First-principles data

Calculations on huntite-type YGa3(BO3)4 (space group R32, no. 155) with NEVPT2 yield an energy of the ⁴T2 crystal-field band of trivalent chromium of 2.124 eV and a position of the Cr³⁺ ⁴T_1(⁴F) absorption band of 3.15 eV. With NEVPT2, we obtain for KScO2 (space group R-3m, no. 166) an energy of the ⁴T2 crystal-field band of trivalent chromium of 1.918 eV and a position of the Cr³⁺ ⁴T_1(⁴F) absorption band of 2.91 eV.